Computed values

According to WC, hexagonal close-packed Ru (0001) (8.5 Å film) has a work function Φ of 5.34 eV. Experiment gives the (0001) surface of Ru (P63/mmc) a work function of 5.52 eV (single crystal, (0001) face, photoemission). According to DFT (LDA), a sheet of TiSn2S6 (C2/m) (1 layer) has a valence band maximum below the vacuum level of 6.51 eV. According to DFT-PBE, Ca2N (11-20) (R-3m, rhombohedral) (7.2 Å film) has a mean NN distance of 2.242 angstrom, a z_max − z_min of the slab's atomic positions of 5.428 angstrom and a smallest interatomic separation of 2.194 angstrom. According to DFT-PBEsol, Cu2LiF5 (001) (Cmcm, orthorhombic) (14.6 Å film) has a net spin moment of 0.25 Bohr magnetons per atom. According to DFT-PBEsol, CuMgAs (001) (P4/nmm, tetragonal) (6.2 Å film) has a surface energy σ of 0.66 J m-2. At the DFT (LDA) level, a two-dimensional (2D) nanosheet of CdCl2 (R-3m, rhombohedral) (2 layers) shows a valence band maximum below the vacuum level of 8.14 eV. According to EAM (force field), NiPdCoFe3 (Amm2, orthorhombic) has a bulk modulus of 146 GPa. According to DFT-PBEsol, NbVSe4 (100) (Cmmm, orthorhombic) (4.3 Å film) (remark: doubtful) has a net spin moment of 0.03 Bohr magnetons per atom.